La2S2Po [P-3m1]
functional: SOGGA
ε(0): 16.0

chalcopyrite AgAlTe2
functional: PBEsol
remark: doubtful
ε(0): 10.9

LaAlB2O6 [No. 148]
functional: r²SCAN+D4
ε(0): 14.9

RbKGeF6 [No. 156]
functional: PBEsol
ε(0): 7.8